First-principles data

When ErSb on Ge(001) is calculated with r²SCAN with HSE06 band edges (remark: this method failed its lab check; 4f levels left out), the electron barrier is 0.30 eV and the hole barrier is 0.35 eV. We ran HSE06 + spin-orbit coupling on the GaAs0.5625P0.4375/In0.3125Al0.375Ga0.3125As interface on a (110) GaAs substrate and found that its electron barrier from the first layer into the second is -0.012 eV, its hole barrier from the first layer into the second is -0.111 eV, its calculated first layer's gap is 1.591 eV and its calculated second layer's gap is 1.469 eV. When a film of I-42d cadmium silicon arsenide (110) on P-3m1 BaMg2P2(10-11) is calculated with r²SCAN+rVV10 with HSE06 band edges, the valence offset (film less substrate) is 0.34 eV and the conduction offset (film less substrate) is 0.03 eV. We ran DFT-r2SCAN on the dimolybdenum carbide/InGaP2(110) interface and found that its interface energy is 1.45 J/m². When the Zn0.5625Mg0.4375S0.8125Te0.1875/germanium interface on a (110) Ge substrate is calculated with HSE06 + spin-orbit coupling, the hole barrier from the first layer into the second is -1.921 eV, the calculated first layer's gap is 2.778 eV and the calculated second layer's gap is 0.716 eV. We ran r²SCAN+rVV10 on bismuth(0001) in contact with anatase-type titanium dioxide (001) (remark: this method failed a lab check: a work of adhesion's change between two substrates) and found that its work of separation is 0.39 J/m² and its work of adhesion (at most twice the metal's surface energy) is 0.39 J/m². We ran r²SCAN+rVV10 on a P-3m1 CaMg2As2(10-11)/P41212 silica(100) junction and found that its shortest distance across is 1.96 Å. We ran r²SCAN+rVV10 on a P63/mcm Sc5Si3(10-10)/Pa-3 magnesium ditelluride (110) junction (remark: this method failed a lab check: work of separation) and found that its work of separation is 2.13 J/m². We ran HSE06 + spin-orbit coupling on the In0.6875Al0.3125P0.875Sb0.125/MgS0.25Se0.4375Te0.3125 interface on a (110) InP substrate and found that its hole barrier from the first layer into the second is 0.867 eV, its calculated first layer's gap is 1.454 eV and its calculated second layer's gap is 2.831 eV. When an I41/amd dimolybdenum nitride (001)/Cmc21 barium zinc fluoride (010) junction is calculated with r²SCAN+rVV10 (remark: this method failed a lab check: work of separation), the work of separation is 0.68 J/m². When Pm-3m FeNi3(100) on I41/a ZrGeO4(001) is calculated with r²SCAN+rVV10, the shortest distance across is 1.94 Å and the interface dipole is 0.59 eV. We ran r²SCAN+rVV10 on a R-3m Ba3P2O8(0001)/P63/mmc InGaO3(0001) junction and found that its work of separation is 0.25 J/m², its shortest distance across is 2.92 Å and its interface dipole is 0.25 eV. When P-4m2 AlGaAs2(100) [zincblende (110)] on P21/c Pb2O3(100) is calculated with r²SCAN+rVV10 with HSE06 band edges, the valence offset (film less substrate) is 1.63 eV and the conduction offset (film less substrate) is 1.39 eV. When Ru(0001) on SrO-ended SrTiO3(001) (cubic perovskite structure) is calculated with r²SCAN+rVV10 (remark: the interface didn't stay intact; this method failed a lab check: a work of adhesion's change between two substrates), the work of separation is 0.89 J/m², the work of adhesion (at most twice the metal's surface energy) is 0.89 J/m² and the contact angle is 137 degrees. When monolayer molybdenum disulfide stacked on monolayer bismuth oxyiodide is calculated with HSE06 with r²SCAN's spin-orbit shift, the calculated lower sheet's gap is 2.015 eV and the calculated upper sheet's gap is 2.074 eV. We ran DFT-r2SCAN on the potassium/cadmium sulfide (0001) interface and found that its interface energy is -2.07 J/m².